DFT results

Formula, Space group, Theory, Result
rhombohedral Li₂Y₂S₃, R3̄m, r2SCAN+rVV10, smallest eigenvalue of the plasma frequency tensor 0.50 eV; solar absorptance α_s (flat surface) 47 %; negative of the ratio of the real to the imaginary part of the permittivity at 633 nm 0.00; reflectivity at 633 nm 39 %
tetragonal BaY₂Si₃O₁₀, P4/mmm, "r2SCAN, of the electrons alone, at long wavelengths", refractive index 1.937; birefringence Δn 0.036
YBeI, P-3m1, PBE, net magnetic moment μ 0.1 μ_B/atom
ZnGa2ZrN4, R3m, r2SCAN+rVV10, volume 12 Å³ per atom